{"formula": "In₄AlP₅", "sg": "R3m, No. 160", "case": "+2.4% (101̄0) biaxial strain, out-of-plane dimension fixed", "xc": "GGA-PBE", "average electron effective mass [m_e]": 0.05}